According to binary-encounter-Bethe (BEB) theory on G0W0 levels//ωB97X-D3(BJ), gaseous AlH2Br (name: bromodihydridoaluminium) (remark: not checked against measurements) has a total electron-impact ionization cross section at 12 eV of 0.255 Å², a total electron-impact ionization cross section at 15 eV of 1.72 Å², a total electron-impact ionization cross section at 20 eV of 4.08 Å², a total electron-impact ionization cross section at 30 eV of 6.74 Å², a total electron-impact ionization cross section at 50 eV of 8.25 Å² and a total electron-impact ionization cross section at 70 eV of 8.19 Å².